First-principles data

Calculations on NiAu2Cr in I-4m2, no. 119 (uniaxial [110] strain of -3.6%) with DFT (PBEsol) yield a volume of 14 Å³ per atom.

With MACE-MPA-0 (machine-learned potential), we obtain for Zn2As2O7 (zinc pyroarsenate) in P-1, no. 2 a bulk modulus of 97 GPa.

With WC, we obtain for MnCdOS in Pmmn, no. 59 (↑↓↑↓ spin order) a density of states within about 0.4 eV of the Fermi level of 0.281 states/eV per atom and a largest spin moment on one atom of 3.744 μB.

With MS2, we obtain for SnPb3Te4 in C2/m, no. 12 (+0.5% biaxial strain parallel to (001)) a calculated band gap of 0.5 eV.

With HSE12s, we obtain for Au2Sr in P6/mmm, no. 191 (constrained to the BaAu2 lattice) a calculated band gap of 0.0 eV.

With PET-OMat-S+D3(BJ) (machine-learned potential), we obtain for CH3N3O2Se in P-1, no. 2 (remark: without LO-TO splitting) a highest zone-center phonon frequency of 3113 cm⁻¹.

With DFT (PBEsol), we obtain for MnB (manganese monoboride) in Cmcm, no. 63 a longest distance from B to its first shell of neighbours of 1.801 Å.

Calculations on BiSrO3 in P2_1/c, no. 14 with HSE06 hybrid DFT yield a calculated smallest direct gap of 2.056 eV and a median energy of the optical transitions of 5.665 eV.

With HSE06+D3(BJ), we obtain for C9H14Br6N2O4 in P2_1, no. 4 (constrained to the C9H14Cl6N2O4 lattice) a calculated band gap of 4.3 eV.

Calculations on MoScN2 in R-3m, no. 166 with PET-OMAD-S (machine-learned potential) yield a lowest optical phonon at the zone centre (negative if imaginary) of 194.3 cm⁻¹.

With DFT (PBEsol), we obtain for TlAgRb2F6 in C2/m, no. 12 a mean electron effective mass of 0.51 electron masses.

With B3PW91, we obtain for Bi3Ba4LiO12 in Im-3m, no. 229 (uniaxial [111] strain of -1%) a calculated band gap of 2.4 eV.